DFT results

Q: What does PET-OMAD-S (machine-learned potential) give for Sn2InPtBa (space group Imm2, #44)?
A: The enthalpy of formation is -0.68 eV per atom.

Q: What does DFT (PBEsol) give for InScYN3 (space group I4mm, #107)?
A: The elastic constant C13 is 122.8 GPa, the elastic constant C33 is 268.4 GPa, the elastic constant C44 is 116.7 GPa, the VRH Poisson's ratio is 0.244, the isotropic aggregate V_P is 7.164 km/s and the v_t (polycrystal) is 4.169 km/s.

Task: estimate the HSE06 hybrid DFT result for TiHf4Sc (space group Amm2, #38) (+2.4% biaxial strain in (100), no Poisson relaxation).
Answer: density of states within about 0.2 eV of the Fermi energy 0.527 states/eV per atom, energy difference ΔE with respect to the unstrained lattice 19.16 meV per atom and mean in-plane normal stress in the tension-positive convention 5.461 GPa

Task: estimate the HSE06 hybrid DFT result for Sn2Zn3SiP6 (space group C2, #5).
Answer: cell volume per atom 21.4 A^3/atom

Q: What does DFT-LDA give for Be2PN3 (space group Cmc21, #36)?
A: The electron effective mass m* is 0.56 m_e.

Q: What does PBEsol+SOC give for Fe2CaSi2 (space group I4/mmm, #139) (uniaxial [100] strain of +1%)?
A: The density of states within about 0.2 eV of the Fermi energy is 0.867 states/eV per atom, the largest atomic spin magnetic moment is 1.473 Bohr magnetons and the largest orbital moment magnitude on any atom is 0.044 Bohr magnetons.

Q: What does DFT (PBEsol) give for Hf3Ca2O8 (space group C2/m, #12) (remark: doubtful)?
A: The reciprocal of the direction-averaged inverse hole effective mass is 1.852 m_e.

Q: What does vdW-DF-C09 give for PdCu4 (space group I4/m) (+1.5% uniaxial strain along [001])?
A: The density of states within about 0.2 eV of the Fermi energy is 0.310 states/eV per atom, the energy difference ΔE with respect to the unstrained lattice is 0.608 meV per atom and the uniaxial stress (tension positive) is 1.040 GPa.

Task: estimate the r2SCAN meta-GGA result for ordered SrS0.2Se0.8 (space group I4/mmm, #139) (external pressure of 3 GPa).
Answer: cell volume per atom 28.5 A^3/atom

Task: estimate the r2SCAN meta-GGA result for In2GaAl3As6 (space group P3m1).
Answer: enthalpy of formation -0.49 eV per atom

Task: estimate the HSEsol result for BaIrRhB2 (space group F222).
Answer: calculated bandgap energy 0.00 eV

Task: estimate the HSE06 hybrid DFT result for Cu2Rb2SSe (space group Amm2, #38) (with the lattice vectors of Cs2Cu2SSe).
Answer: calculated bandgap energy 2.51 eV

Q: What does r2SCAN meta-GGA give for Hg2LiBSe4 (space group I-4, #82) ((001) in-plane biaxial strain of +1.5%) (remark: without LO-TO splitting)?
A: The top zone-centre optical mode is 549 1/cm.

Q: What does HSE06 hybrid DFT give for LaNi3Zn2 (space group Cmmm)?
A: The calculated bandgap energy is 0.00 eV.

Task: estimate the r2SCAN meta-GGA result for Ga2InAg (space group Pmm2, #25) (with the lattice vectors of AgInSn2).
Answer: mean nearest-neighbour (NN) spacing 2.967 Å and Ga-site bond distance averaged over the first neighbor shell 3.292 Å

Task: estimate the PBEsol+SOC result for Mn3FeB4 (space group Pm).
Answer: density of states within about 0.4 eV of the Fermi energy 0.532 states/eV per atom, largest atomic spin magnetic moment 1.983 Bohr magnetons and largest orbital moment magnitude on any atom 0.035 Bohr magnetons

Q: What does TM give for Mo2TaZr (space group Fm-3m, #225)?
A: The enthalpy of formation is -0.04 eV per atom.

Q: What does SevenNet-0 (machine-learned potential) give for RbLiSO4 (space group F-43m)?
A: The B_0 is 39 GPa.

Q: What does HISS+SOC give for Rb5InC2O6F2 (space group Pm)?
A: The electron effective mass m* is 1.08 m_e.

Task: estimate the PET-MAD-S 1.6 (machine-learned potential) result for Ca2Zn3S5 (space group R3m).
Answer: cell volume per atom 23.6 A^3/atom

Task: estimate the PBEsol+U result for In2CuAgSe4 (space group I-4, #82) (external pressure of 4 GPa).
Answer: cell volume per atom 24.2 A^3/atom

Q: What does DFT (PBEsol) give for L12 CrPt3 (space group Pm-3m) (-1.5% biaxial strain in the (001) plane)?
A: The calculated bandgap energy is 0.00 eV.

Q: What does PBEsol+U give for HgAg2SiSTe3 (space group Cm, #8)?
A: The electron effective mass m* is 0.09 m_e.

Q: What does r2SCAN meta-GGA give for InGaZnO4 (IGZO) (space group R3m, #160) ((11-20) in-plane biaxial strain of -1%)?
A: The a is 3.303 Å, the lattice constant c is 25.55 Å, the mass density is 6.411 g cm⁻³, the mean nearest-neighbour (NN) spacing is 1.975 Å, the shortest In nearest-neighbour distance is 2.174 Å and the longest In bond length in the first coordination shell is 2.198 Å.
In the lab, InGaZnO4 (amorphous) shows a density of 5.9 g/cm³ (film, X-ray reflectivity).

Q: What does DD-RSH-CAM give for ZnSiS3 (space group R-3, #148)?
A: The calculated direct gap E_g,dir is 3.134 eV.

Task: estimate the PBEsol+D3 result for Cd2AsCl (space group I-42d, #122).
Answer: enthalpy of formation -0.39 eV per atom

Task: estimate the HSE06 hybrid DFT result for Sn2Ru3Si (space group Cmmm, #65).
Answer: B_0 221 GPa

Q: What does r2SCAN meta-GGA give for Al4GaInPd4 (space group C2/m, #12) (external pressure of 9 GPa)?
A: The min. optical phonon freq. at Γ (imag. as negative) is 61.05 1/cm.

Q: What does HSE06 hybrid DFT give for Zn2InMg (space group Cmmm, #65) (remark: doubtful: it includes the strain energy of another functional's geometry)?
A: The enthalpy of formation is 0.03 eV per atom.

Task: estimate the r²SCAN+SOC result for TiCu2Ga (space group F-43m).
Answer: enthalpy of formation -0.21 eV per atom

Q: What does B1WC give for InS (indium monosulfide) (space group R-3m, #166) ((0001) in-plane biaxial strain of -2%)?
A: The calculated bandgap energy is 1.99 eV.
As measured, unstrained InS (orthorhombic, Pnnm) has a band gap of 2.07 eV (4.2 K).

Q: What does MS1 give for Sn2GaLa2Ge (space group P-6m2, #187)?
A: The density of states within about 0.2 eV of the Fermi energy is 0.496 states/eV per atom.